Computed values

Task: estimate the PBEsol+U result for monoclinic Cu2InAlO4 [P2/m, #10] ((001) in-plane biaxial strain of -0.8%).
Answer: calculated E_gap 1.10 eV

Task: estimate the LDA result for TiZrS4 [P-3m1] (+2.4% biaxial strain in the (0001) plane, other dimensions held).
Answer: calculated E_gap 0.22 eV

Q: What does PBE give for tetragonal La2NiAlO6 [P4/mmm, #123]?
A: The calculated E_gap is 0.00 eV.

In the lab, AlN (2H, P63mc) shows a band gap of 6.2 eV (direct).
Task: estimate the PBE result for B1 AlN.
Answer: calculated E_gap 4.33 eV

Q: What does PBE0@PBE give for Mg4Si3GeN8 [P1]?
A: The calculated E_gap is 5.87 eV.

Q: What does HSE06@PBE give for orthorhombic Ag5PS4I2 [Amm2, #38] ((001) in-plane biaxial strain of -1%)?
A: The calculated E_gap is 2.17 eV.

Experiment gives unstrained TiO2 (brookite, Pbca) a band gap of 3.3 eV (approximate value).
Q: What does HSE06 give for brookite TiO2 ((100) in-plane biaxial strain of +1.5%)?
A: The calculated E_gap is 3.91 eV.

Measurements on CaS (Fm-3m) find a band gap of 4.43 eV (NaCl type, single crystal, 2 K, indirect, X conduction band to Gamma valence band).
Q: What does r2SCANh+D4+SOC give for B1 CaS?
A: The calculated E_gap is 3.43 eV.

Task: estimate the HSE06 result for ScBi2AlO6 [R3] (+2% biaxial strain in the (0001) plane).
Answer: calculated E_gap 4.21 eV

Q: What does PBE give for monoclinic CsSbO2 [C2/c, #15]?
A: The calculated E_gap is 2.45 eV.

Q: What does HSE06 give for orthorhombic NaSi2N3 [Cmc2_1, #36] (uniaxial strain ∥ [010]: -2.4%, transverse dimensions constant)?
A: The calculated E_gap is 5.95 eV.

Q: What does B3LYP give for Mo2S3Te [P3m1] (+1.5% uniaxial strain along [0001], other dimensions held)?
A: The calculated E_gap is 1.17 eV.

Q: What does LDA give for trigonal WSiC2 [P3m1, #156] (under uniaxial strain of +1% in the [11-20] direction)?
A: The calculated E_gap is 0.00 eV.

Task: estimate the GW (G0W0@PBE) result for trigonal TiSi3C4 [P3m1, #156].
Answer: calculated E_gap 1.73 eV

Task: estimate the LDA (VWN) result for trigonal Cd2SeTe [P3m1, #156] (remark: doubtful: the gap is so narrow that the bands may be crossed or inverted).
Answer: calculated E_gap 0.02 eV

Task: estimate the HSE06@PBE result for cubic SrI2 [Fm-3m, #225] ((001) in-plane biaxial strain of +3%).
Answer: calculated E_gap 3.93 eV

Experiment gives unstrained AgF (phase not stated) a band gap of 2.8 eV (single crystal, indirect).
Task: estimate the rev-vdW-DF2 result for AgF [I4/mmm] (on the lattice of HgF).
Answer: calculated E_gap 0.00 eV

Experimentally, Se (P3121) has a band gap of 1.8 eV (298 K).
Task: estimate the HSE06 result for trigonal Se.
Answer: calculated E_gap 1.62 eV

Task: estimate the HSE06 result for Sc4GaN5 [C2/m].
Answer: calculated E_gap 1.50 eV

Q: What does PBE give for tetragonal TaMoN [P4/nmm, #129] (under uniaxial strain of +1.6% in the [100] direction)?
A: The calculated E_gap is 0.00 eV.

Q: What does LDA give for SbGaPAs [Pmm2]?
A: The calculated E_gap is 0.00 eV.

Task: estimate the PBE result for tetragonal Hg5Se4Te [I-4m2, #119].
Answer: calculated E_gap 0.00 eV

Task: estimate the HSE06@PBE result for orthorhombic LiAuO [Fddd, #70] (uniaxial strain ∥ [100]: -2.25%, transverse dimensions constant).
Answer: calculated E_gap 1.25 eV

Task: estimate the PBE result for CsTlAs2F12 [P-1] (-3.6% biaxial strain in the (001) plane).
Answer: calculated E_gap 4.61 eV

Task: estimate the PBEsol result for cubic Na3P [Fm-3m, #225].
Answer: calculated E_gap 0.64 eV

Q: What does rSCAN give for monoclinic TiBr4 [C2/c, #15] ((001) in-plane biaxial strain of +2.4%)?
A: The calculated E_gap is 2.04 eV.

Q: What does GW (G0W0@PBE) give for tetragonal ZrGeO4 [I-4m2, #119]?
A: The calculated E_gap is 4.88 eV.

Task: estimate the TPSS result for trigonal Rb2AgI3 [P-3m1, #164] (lattice parameters set to K2AgI3 values).
Answer: calculated E_gap 2.81 eV

Experiment gives SrTiO3 (Pm-3m) a band gap of 3.2 eV (bulk).
Task: estimate the PBEsol+U result for SrTiO3 [P4mm].
Answer: calculated E_gap 2.10 eV

Task: estimate the HSE06@PBE result for orthorhombic AgCd2CCl [Pmm2, #25] (ordered, space group P4mm).
Answer: calculated E_gap 1.84 eV

Q: What does HSE06@PBE give for tetragonal Al5P4As [I-4, #82]?
A: The calculated E_gap is 2.24 eV.

Task: estimate the r²SCAN result for monoclinic Ti3NiSi4 [Pm, #6] ((001) in-plane biaxial strain of +2%).
Answer: calculated E_gap 0.00 eV